Compound; Method; Closest Ag separation at the diffusion saddle point (lowest-barrier hop) [Å]; Transition-state height above the clean surface's topmost atom, for the lowest-barrier hop [Å]; Bader charge at the saddle point of the lowest-barrier hop [e]; Absolute Hirshfeld spin moment of the adatom at the saddle point of the easiest hop [μ_B]
lone W atom adsorbed on Ag(111) with both in-plane lattice constants expanded by 3%; r2SCAN+rVV10; 2.69; 2.00; 0.24; 4.28